Computed values

low-cristobalite SiO₂ (101) facet terminated by single silanols at 4.9/nm², surface O atom (bonded to H and Si, and to Ru of the adsorbate; level with the adsorbate-free surface's top heavy atom) beside the adsorbed product of the step O-H* + Ru(EtCp)(dmpd) → O-Ru(EtCp)* + Hdmpd (dmpd = 2,4-dimethylpentadienyl), adsorbate coverage of 0.61 per nm² | r2SCAN+rVV10 (remark: the product may have lower forms) | oxygen–hydrogen bond length: 0.96 Å | oxygen–silicon bond length: 1.66 Å | O–Ru bond length to the adsorbate: 2.31 Å